DFT results

When the recoil ejection of H2O from the surface of α-cristobalite SiO2(101) with 4.9 single silanols per nm² after addition of 1.2 HCl per nm² (T = 0 K, supercell area 1.63 nm², outward normal recoil of the whole H2O species, with its O atom 1.40 Å deeper than the topmost atom and 1 O–Si bond to the surface) is calculated with r²SCAN molecular dynamics (remark: not checked against measurements; may be off, as the trajectory didn't conserve energy well), the estimated residual outward kinetic energy of H2O after escape, for a recoil energy of 7.274 eV is 0.17 eV.